Compound & Symmetry & Theory & Remark & Average atomic diffusion coefficient in the melt at the calculated melting point (AIMD) [10⁻⁵ cm²/s] \\
\hline
NdPtAl$_{3}$ & I4mm & ab initio molecular dynamics (r2SCAN+rVV10, at a learned potential's melting point) & with its light atoms made heavier & 1.6 \\
CaAuBi & P6$_{3}$mc & ab initio molecular dynamics (r2SCAN, at a learned potential's melting point) & with its light atoms made heavier & 1.0 \\